orthorhombic ordered In0.6Al0.4P0.8As0.2(0 1 0) surface [Imm2], 8.1 Å film by HSE12 => computed bandgap 2.0 eV
HfZrO4 [Pc] by PBE0@PBE => computed bandgap 6.7 eV